Computed values

We ran r2SCAN+rVV10 on C3H10ClNO3 [No. 19] and found that its mean Bader charge (C) is 0.66 e, its mean Bader charge (H) is 0.36 e, its mean Bader charge (O) is -1.23 e, its mean Bader charge (N) is -1.17 e and its mean Bader charge (Cl) is -0.75 e.

We ran r²SCAN on V3Ru4Ge [Pmmm] and found that its mean Bader charge (V) is 1.13 e, its mean Bader charge (Ru) is -0.90 e and its mean Bader charge (Ge) is 0.22 e.

We ran r²SCAN on Sr2Rh3Pt [No. 166] and found that its mean Bader charge (Sr) is 1.31 e, its mean Bader charge (Rh) is -0.56 e and its mean Bader charge (Pt) is -0.93 e.

We ran r²SCAN on MnPdAl2 [No. 123] and found that its mean Bader charge (Mn) is -0.35 e, its mean Bader charge (Pd) is -2.11 e and its mean Bader charge (Al) is 1.23 e.

We ran r²SCAN on Zr8Ni21 [No. 2] and found that its mean Bader charge (Zr) is 1.58 e and its mean Bader charge (Ni) is -0.60 e.

When La3Pd2Sb4 [C2/m] is calculated with r2SCAN+rVV10, the mean Bader charge (La) is 1.49 e, the mean Bader charge (Pd) is -0.63 e and the mean Bader charge (Sb) is -0.81 e.

When NaCeP2Se6 [P21/c] is calculated with r2SCAN+rVV10, the mean Bader charge (Na) is 0.87 e, the mean Bader charge (Ce) is 1.84 e, the mean Bader charge (P) is 0.41 e and the mean Bader charge (Se) is -0.59 e.

When Y2RuO6 [No. 14] is calculated with r²SCAN, the mean Bader charge (Y) is 2.28 e, the mean Bader charge (Ru) is 2.21 e and the mean Bader charge (O) is -1.13 e.

When Rb3K3Se4S2 [No. 189] is calculated with r2SCAN+rVV10, the mean Bader charge (Rb) is 0.78 e, the mean Bader charge (K) is 0.81 e, the mean Bader charge (Se) is -0.79 e and the mean Bader charge (S) is -0.81 e.

We ran r²SCAN on SrTi2Ir2 [No. 139] and found that its mean Bader charge (Sr) is 1.34 e, its mean Bader charge (Ti) is 1.36 e and its mean Bader charge (Ir) is -2.04 e.

When HfMo [Imma] is calculated with r²SCAN, the mean Bader charge (Hf) is 0.99 e and the mean Bader charge (Mo) is -0.99 e.

When La6Si2AsI3 [No. 12] is calculated with r2SCAN+rVV10, the mean Bader charge (La) is 1.42 e, the mean Bader charge (Si) is -2.04 e, the mean Bader charge (As) is -1.84 e and the mean Bader charge (I) is -0.87 e.